According to r2SCAN+rVV10, a shorted capacitor of polar (Pca21) HfO2 (001) between VO2-ended SrVO3(001) electrodes (8 cation planes thick, cubic perovskite SrVO3 strained to fit the film, abrupt single-domain model, polarization counted from cubic fluorite, planes counted from the interface that the polarization points away from) (remark: not checked against measurements; the electrode is strained by up to 7.2%; an electrode reconstructed) has a layer-averaged cation Bader charge (cation layer 7) of 2.67 e and a layer-averaged cation Bader charge (cation layer 8) of 2.64 e.
At the LAK on r2SCAN geometries level, an O atom (bonded to 1 Ga and 3 Zn; 3.93 Å from the defect) at interstitial H (charge +1; as a hydroxyl; nearest metals In at 2.5 Å, Zn at 2.5 Å, Zn at 2.5 Å, Zn at 2.7 Å and In at 2.8 Å) in amorphous In-Ga-Zn oxide (In:Ga:Zn = 1:1:4) (remark: such values missed their lab check; a learned potential made the glass; includes a lasting rearrangement of the glass) shows a ¹⁷O quadrupole coupling C_Q (eQV_zz/h) of -2.43 MHz.
According to DFT (r2SCAN), Zr vacancy in ZrSi (space group Cmcm) has a defect relaxation volume (192-site supercell) of -2.4 Å³ and a vacancy-to-nearest-Si distance of 2.64 Å.
According to ωB97M-V/C-PCM//B3LYP-D4, the aqueous reaction CH3C(O)OOH + H8Si4 (SMILES [SiH2]1[SiH2][SiH2][SiH2]1) → CH3COOH + H8OSi4 (SMILES O1[SiH2][SiH2][SiH2][SiH2]1) (pure water as a continuum only, non-dissociated solutes at 1 mol/L) (remark: checked against only a few measurements) has a Gibbs free energy of reaction at 25 °C of -521.6 kJ mol⁻¹.
According to DD-RSH-CAM, Al on Dy's site in Dy2O3 (space group Ia-3) (on the 8a site with 6 O neighbours at a mean 2.28 Å) (remark: this charge state isn't settled) has an Al–O nearest-neighbour bond length for charge 0 of 2.01 Å, an off-centre displacement of the Al atom at charge 0 of 0.00 Å, an Al–O nearest-neighbour bond length for charge -1 of 2.00 Å, an off-centre displacement of the Al atom at charge -1 of 0.00 Å, an Al–O nearest-neighbour bond length for charge -2 of 1.81 Å and an off-centre displacement of the Al atom at charge -2 of 1.25 Å.
According to r2SCAN+rVV10, a freestanding (110)-oriented HfO2 thin film 8 cation layers thick, cut from the ferroelectric orthorhombic Pca2_1 phase (clean slab at -3% equibiaxial strain, polar axis along [001]) (remark: not checked against measurements; it may have no barrier to the lower form; only metastable) has a mean d(M–O_2c) at the surface of 2.01 Å, an average Bader charge on surface O atoms bonded to 2 cations of -1.27 e, a mean d(M–O_3c) at the surface of 2.07 Å and an average Bader charge on surface O atoms bonded to 3 cations of -1.30 e.
At the ωB97X-D3(BJ) level, gaseous GaH2(OtBu)⁻ (doublet, anion of: (tert-butoxo)dihydridogallium) shows a minimum Ga–H distance between central atom and ligand of 1.618 Å, a longest center-to-ligand Ga–H distance of 1.630 Å, a Ga-O internuclear distance of 1.898 Å, an angle subtended at Ga by two H atoms of 114 deg, a minimum H-Ga-O angle of 105 deg and a largest hydrogen–gallium–oxygen bond angle of 109 deg.
At the LAK on r2SCAN geometries level, an In atom (with a share of the trapped electrons; neighbours O at 2.22, 2.28, 2.34, 2.40 and 2.43 Å; nearest metal In at 3.03 Å; 2.95 Å from the defect) at interstitial H (charge -1; as a hydroxyl; nearest metals In at 2.6 Å, In at 2.7 Å, In at 2.9 Å, Ga at 3.1 Å and In at 3.3 Å) in low-density a-InGaZnO4 model with ρ = 5.53 g·cm⁻³ (remark: such values missed their lab check, which had only other elements; a learned potential made the glass; metals trap two of the electrons, and in HSE06 such forms are almost never as stable as charge +1) shows a ¹¹⁵In NQCC (C_Q) of -280 MHz and a quadrupole asymmetry parameter η of 0.36.